Formula  Space group  System  Theory  Result
V₇Al  #65  -  r2SCAN  avg. Bader charge (V) 0.05 e; avg. Bader charge (Al) -0.35 e
TaPtAl  #216  -  HSE06  theoretical E_gap 1.2 eV
HgIn2Te2Se2  P1  -  r²SCAN+rVV10  mean Bader atomic volume of mercury 28.0 Å^3; mean Bader atomic volume of indium 22.8 Å^3; mean Bader atomic volume of tellurium 40.4 Å^3; mean Bader atomic volume of selenium 34.3 Å^3
Ba₂AuBi₂  #12  -  r²SCAN+rVV10  theoretical band-gap energy (incl. SOC) 0.00 eV
Ca₃Cu₇Ga₂  #166  -  r2SCAN  electric field gradient Vzz at Ga -5.16 ×10²¹ V/m²; EFG asymmetry parameter η at the Ga site 0.00; abs(CQ) for Ga 21.3 MHz; Ga NQR frequency ν_NQR (highest line) 10.7 MHz
Li₆MnFe(CO₃)₂(PO₄)₂  #6  -  HSE06  theoretical E_gap 4.3 eV
YZn₁₁Ga  #12  -  r2SCAN  4p orbital population per Ga atom (occupied states) 3.5; centre of gravity of the occupied Ga 4p states with respect to the Fermi energy -4.25 eV
ZrRhP  #62  -  r2SCAN  mean Bader atomic volume of zirconium 13.0 Å^3; mean Bader atomic volume of rhodium 16.5 Å^3; mean Bader atomic volume of phosphorus 16.4 Å^3
wurtzite mercury selenide  #186  -  r²SCAN+rVV10  interband part of Im ε(ω) at a photon energy of 0.5 eV 4.4; interband part of Im ε(ω) at a photon energy of 0.75 eV 4.0; interband part of Im ε(ω) at a photon energy of 1 eV 3.8; interband part of Im ε(ω) at a photon energy of 1.25 eV 3.6; interband part of Im ε(ω) at a photon energy of 1.5 eV 3.6; interband part of Im ε(ω) at a photon energy of 2 eV 4.3
MgFe2Rh3  P4/mmm  -  r2SCAN  avg. Bader charge (Mg) 1.58 e; avg. Bader charge (Fe) 0.70 e; avg. Bader charge (Rh) -0.99 e
Ti3VC2As2  P3m1  -  r2SCAN  formation energy -0.9 eV atom⁻¹
Sc₂WMoC₃  #8  -  r2SCAN  real part of the dielectric constant at a wavelength of 633 nm 1.1; dielectric loss factor ε″ at 633 nm wavelength 15
Tb₁₁In₆Ge₄  #139  -  r2SCAN  5d orbital population per Tb atom (occupied states) 2.0; centre of gravity of the occupied Tb 5d states with respect to the Fermi energy -1.74 eV; 5s orbital population per In atom (occupied states) 1.1; centre of gravity of the occupied In 5s states with respect to the Fermi energy -5.49 eV; 5p orbital population per In atom (occupied states) 2.3; centre of gravity of the occupied In 5p states with respect to the Fermi energy -1.87 eV
Nb3VC2As2  P3m1  -  r2SCAN  interband part of Im ε(ω) at a photon energy of 0.5 eV 27; interband part of Im ε(ω) at a photon energy of 0.75 eV 40; interband part of Im ε(ω) at a photon energy of 1 eV 44; interband part of Im ε(ω) at a photon energy of 1.25 eV 33; interband part of Im ε(ω) at a photon energy of 1.5 eV 27; interband part of Im ε(ω) at a photon energy of 2 eV 23
potassium ferricyanide  #14  -  r2SCAN  net magnetic moment μ 0.0 μB per atom
Na₄MoO₅  #79  -  r2SCAN  electron eff. mass (ab plane) 8.0 m₀; electron m* (∥ c) 36 m₀
Ca₂ZrSnO₆  #146  -  r2SCAN  4d orbital population per Zr atom (occupied states) 1.8; occupied Zr 4d band centre relative to the VBM -2.49 eV; 5s orbital population per Sn atom (occupied states) 0.6; occupied Sn 5s band centre relative to the VBM -5.77 eV; 5p orbital population per Sn atom (occupied states) 0.9; occupied Sn 5p band centre relative to the VBM -3.32 eV
AgSbF₄  #109  Sb-121 Moessbauer spectrometry  r2SCAN  Sb Mössbauer isomer shift with respect to InSb -3.75 mm/s; quadrupole coupling eQV_zz at the Sb site 14.30 mm/s; electric field gradient Vzz at Sb -32.6 ×10²¹ V/m²; EFG asymmetry parameter η at the Sb site 0.46
Pb₅Ga₃F₁₉  #108  -  r2SCAN  electron effective mass m* 1.40 m₀
Sc₄Mg₃Hf  #123  -  r2SCAN  unscreened plasma energy of the conduction electrons 3.12 eV; unscreened plasma energy (minimum over polarisation directions) 1.72 eV; first (lowest) plasmon energy 12.84 eV; Q_LSP (−ε′/ε″) at 633 nm 0.41; solar absorptivity of the opaque material 40 %; daylight transmittance of a 10 nm film 32 %
Ba₂Au₃InGa₄  #115  -  r2SCAN  unscreened plasma frequency 4.45 eV; vF,rms 6.11 ×10⁵ m/s; ρλ 16.0 ×10⁻¹⁶ Ω m²; minimum plasma frequency 3.34 eV; maximum plasma energy ħω_p 4.91 eV; figure of merit ρλ along the optimal transport axis 12.7 ×10⁻¹⁶ Ω m²
Sr₂RuH₆  #225  -  r2SCAN  4d orbital population per Ru atom (occupied states) 7.7; occupied Ru 4d band centre relative to the VBM -0.89 eV; 1s orbital population per H atom (occupied states) 1.4; occupied H 1s band centre relative to the VBM -2.80 eV
LaCu₄Ag₈  #139  -  r2SCAN  4d orbital population per Ag atom (occupied states) 9.8; centre of gravity of the occupied Ag 4d states with respect to the Fermi energy -5.07 eV
CuAuSb2  Amm2  -  r2SCAN  N(EF) with SOC 0.28 per eV per atom